Formula, System, Functional, Remark, Energy of the segregated solute minus that of the solute on a substitutional site in bulk NiAl [eV]
magnesium atom replacing nickel at the Σ3 [1-10](112) symmetric tilt grain boundary in NiAl of CsCl type, "replacing Ni at the most compressed boundary site, coverage of one solute atom per 0.80 nm²", DFT (r2SCAN), not checked against measurements, 0.18